According to r²SCAN, tetragonal KCuNbN2 (potassium copper niobium nitride) (space group P-4m2, #115) has a density of states within about 0.2 eV of the Fermi level of 0.501 states/eV per atom.

According to MACE-MPA-0 (machine-learned potential), tetragonal HZO (HfZrO4) (space group P-4m2, #115) has a lowest optical phonon at the zone centre (negative if imaginary) of 38.66 cm⁻¹.

According to LDA, trigonal Sn3ZnS4 (tin zinc sulfide) (space group P3m1, #156) has a formation energy of -0.44 eV/atom.

According to GGA-PBEsol, tetragonal Ag2PdBr4 (silver palladium bromide) (space group P4/mmm, #123) (at the lattice parameters of K2PdBr4) has a calculated smallest direct gap of 0.799 eV.

According to GGA-PBEsol, tetragonal PZO (PbZrO3) (space group P4mm, #99) (-2% (001) biaxial strain) has a lowest optical phonon at the zone centre (negative if imaginary) of -32.33 cm⁻¹.

At the PET-OMat-S (machine-learned potential) level, orthorhombic intermetallic Ni3Ag3Al2 (space group Pmm2, #25) (+2% (001) biaxial strain) shows an energy relative to the unstrained cell of 5.084 meV/atom and a mean in-plane stress, positive in tension of 2.855 GPa.

According to GGA-PBEsol, Mn2FeSb (space group F-43m) (remark: doubtful) has a formation energy of 0.08 eV/atom.

At the rVV10 level, Ti3NbO8 (space group P2/m) (-1.5% biaxial strain in the (100) plane) (remark: doubtful) shows a density of states within about 0.4 eV of the Fermi level of 0.310 states/eV per atom.